Computed values

| compound | space group | method | formation energy [eV per atom] |
|---|---|---|---|
| LaTeCl | P4/nmm | r2SCAN+rVV10 | -2.4 |